Calculated properties

We ran r2SCAN+rVV10 on ScInTe3 (Cmc21) and found that its bulk modulus is 27 GPa.
When monoclinic Se4Sn3Sr (Pm) is calculated with r2SCAN+rVV10, the bulk modulus is 33 GPa.
We ran r2SCAN+rVV10 on triclinic Cu2S3SiTeZn (P1) and found that its bulk modulus is 79 GPa.
We ran r²SCAN on rhombohedral AgIn3 (R-3m) and found that its bulk modulus is 50 GPa.
We ran r²SCAN on orthorhombic La2Li3Ni2 (Cmmm) and found that its bulk modulus is 27 GPa.
We ran r2SCAN+rVV10 on monoclinic Ag2HgSSiTe3 (Cm) and found that its bulk modulus is 36 GPa.
We ran r2SCAN+rVV10 on tetragonal GeIn2S (P-4m2) and found that its bulk modulus is 54 GPa.
When cubic O12Sr3Ti5 (Ia-3d) is calculated with r2SCAN+U, the bulk modulus is 120 GPa.
When Cu2GeTe2Se (Imm2) is calculated with r2SCAN+rVV10, the bulk modulus is 62 GPa.
When cubic Gd3InO6 (Ia-3) is calculated with r2SCAN+rVV10, the bulk modulus is 147 GPa.
We ran r2SCAN+U on spinel manganese orthotitanate (Fd-3m) and found that its bulk modulus is 163 GPa.
When orthorhombic Ge2Sb2Ti5 (Cmce) is calculated with r²SCAN, the bulk modulus is 118 GPa.
We ran r²SCAN on orthorhombic AsLa2Pt8 (Amm2) and found that its bulk modulus is 170 GPa.
When trigonal Mg2Ni2Sn (P-3m1) is calculated with r2SCAN+rVV10, the bulk modulus is 90 GPa.
When L12-ordered IrMn3 is calculated with r²SCAN, the bulk modulus is 143 GPa.
When orthorhombic GeNV3 (Cmcm) is calculated with PBEsol, the bulk modulus is 216 GPa.
When triclinic AuI2 (P-1) is calculated with r2SCAN+rVV10, the bulk modulus is 17 GPa.
We ran r²SCAN on monoclinic Ag2HgS3SnTe (Cm) and found that its bulk modulus is 46 GPa.
When orthorhombic AsIn3S2 (Immm) is calculated with r2SCAN+rVV10, the bulk modulus is 71 GPa.
We ran r2SCAN+rVV10 on hexagonal Li3Sn4Zn2 (P63/mmc) and found that its bulk modulus is 48 GPa.
We ran r²SCAN on Sc5Se6 (C2/m) and found that its bulk modulus is 72 GPa.
When Li2Ni3Zn4 (P-3m1) is calculated with r²SCAN, the bulk modulus is 113 GPa.
We ran r2SCAN+rVV10 on monoclinic InSb3Te6 (P21/m) and found that its bulk modulus is 25 GPa.
When tetragonal Cr3GaN (P-4m2) is calculated with r²SCAN, the bulk modulus is 128 GPa.
When olivine-type cadmium orthogermanate is calculated with r²SCAN, the bulk modulus is 116 GPa.
We ran r²SCAN on orthorhombic Ca3Ge4Pd4 (Immm) and found that its bulk modulus is 95 GPa.
When hexagonal Ca2Rh12Sb7 (P-6) is calculated with r²SCAN, the bulk modulus is 148 GPa.
When orthorhombic GePrSi (Imma) is calculated with r²SCAN, the bulk modulus is 76 GPa.
We ran r²SCAN on orthorhombic Cd3In3Sc2 (Pmmm) and found that its bulk modulus is 70 GPa.
We ran r²SCAN on rhombohedral Mg2SSe (R3m) and found that its bulk modulus is 54 GPa.
When bixbyite-type diiron trioxide is calculated with r2SCAN+U, the bulk modulus is 202 GPa. Experimentally, Fe2O3 (corundum type, R-3c) has a bulk modulus of 225 GPa (Birch-Murnaghan fit, K' fixed at 4).
When LaGaTe2 (Cmcm) is calculated with r2SCAN+rVV10, the bulk modulus is 49 GPa.